[r²SCAN+D4] monoclinic BaHBrCl (Pm), ε_biax = +1% in the (001) plane: mean atomic volume = 27.1 Å^3/atom